rev-vdW-DF2 run on reaction Ta((CH3)3CN)(N(CH3)2)3(NH3)* → Ta((CH3)3CN)(HN(CH3)2)(N(CH3)2)2(NH2)* on N-terminated ε-TaN(10-11) (remark: further bonds break past the saddle) finished: breaking N-H bond distance at the TS = 1.28 Å, N-H separation at the saddle point for the nascent bond = 1.33 Å, magnitude of the imaginary vibrational wavenumber at the saddle point, slab kept rigid = 1195 cm-1, q_Bader(ads) at the TS = -0.21 e, ZPE correction to Ea,fwd = -0.17 eV